DFT results

[r2SCAN+rVV10] HfO₂ in the monoclinic P21/c structure, Sn content 6.25% of cation sites, uncompensated oxygen-vacancy content 1.56% of oxygen sites, fully relaxed, single Hf₃₀Sn₂O₆₃ SQS: average transverse effective charge Z*T of Sn = 3.96 e, average transverse effective charge Z*T of Hf = 5.15 e, average transverse effective charge Z*T of O = -2.58 e
[r2SCAN+rVV10] monoclinic (P21/c) ZrO2 with Sn on 12.5% of the cation sites, stress-free, one quasi-random Zr28Sn4O64 cell: average transverse effective charge Z*T of Sn = 4.59 e, average transverse effective charge Z*T of Zr = 5.27 e, average transverse effective charge Z*T of O = -2.59 e
[r2SCAN+rVV10] t-phase HfO₂ (space group P42/nmc) with 6.25 cation% Sn, εxx = εyy = +2% referred to the polar phase's (111) plane, this phase's own lowest-energy orientation, one SQS realization, Hf₃₀Sn₂O₆₄ (remark: the tetragonal cell is distorted, and is tetragonal only on average): average transverse effective charge Z*T of Sn = 4.34 e, average transverse effective charge Z*T of Hf = 5.20 e, average transverse effective charge Z*T of O = -2.57 e